Computed values

DFT (PBE) run on Cl-segregated Σ5(310) GB in Ni finished: grain boundary energy per unit area = -0.274 J/m^2, solute segregation energy ΔE_seg = -1.89 eV per solute, GB embrittlement potency = 2.89 eV per solute, segregation energy E_seg of the most weakly bound solute atom = -1.89 eV